Within r2SCAN on r2SCAN+rVV10 geometries, a C atom (in C10H29N4Ta; bonded to N and 3 C) of reacted Ta(NtBu)(NMe2)3 (turned into C10H29N4Ta (with H2 from the slab, on O)) on (101) surface of α-cristobalite SiO2 with a single-silanol density of 4.9 nm⁻² (surface coverage 0.61 nm⁻²) (remark: other products may be lower) is found to have a ground-state Bader charge of C of 0.47 e, a Bader charge on C in the core-hole state, including the charge of the hole of -0.66 e and a gain in QTAIM electron population of the adsorbate due to the core hole (exaggerates the charge transfer) of 0.09.